Computed values

monoclinic ordered Ga0.125Al0.875N in #8, manganese interstitial (Mn_i), alloy with ordered site occupancies | DD-RSH-CAM (remark: a lower state may be missing; this method missed its lab check on levels) | emission linewidth at 300 K for hole capture by the +1 charge state 0.63 eV